monoclinic hafnia [P2_1/c, no. 14], interstitial Mo atom (Mo_i), N↑ − N↓ equivalent to 1 μB at q = +3 and 2 μB at q = +2, higher-lying local minimum at q = +2
functional: HISS
remark: a lower electronic state was found; such values missed their lab check
emission FWHM at 0 K for electron capture in charge state +3: 0.47 eV

beta-silicon nitride [P6_3/m, no. 176], Pd on the Si site (Pd_Si), spin-polarized, total moment 2 μB at charge state 0 and 3 μB at charge state -1
functional: HISS
remark: the spin is unsure; such values missed their lab check
emission FWHM at 0 K for electron capture in charge state 0: 0.55 eV
photoluminescence linewidth at 0 K for recombination of a valence-band hole with the defect in charge state -1: 0.47 eV

silicon-I, substitutional Cl atom (Cl_Si), spin-polarized, total moment 0 μB at charge state +1 and 1 μB at charge state 0
functional: HISS
remark: the spin is unsure; may be a broken-symmetry spin state; such values missed their lab check
photoluminescence linewidth at 0 K for recombination of a valence-band hole with the defect in charge state 0: 0.10 eV